First-principles data

Q: What does r2SCAN meta-GGA give for Cu5PS4Cl2 (Amm2)?
A: The field gradient Vzz (P) is 0.57 ×10²¹ V/m², the field gradient's asymmetry (P) is 0.28, the field gradient Vzz (Cl) is -8.92 ×10²¹ V/m², the field gradient's asymmetry (Cl) is 0.30, the quadrupole coupling size (Cl) is 17.6 MHz and the highest NQR line (Cl) is 8.94 MHz.

Q: What does r2SCAN meta-GGA give for TiAgLiF6 (P-31c)?
A: The field gradient Vzz (Ti) is 0.80 ×10²¹ V/m², the field gradient's asymmetry (Ti) is 0.00, the quadrupole coupling size (Ti) is 4.81 MHz, the highest NQR line (Ti) is 1.03 MHz, the field gradient Vzz (F) is 4.91 ×10²¹ V/m² and the field gradient's asymmetry (F) is 0.38.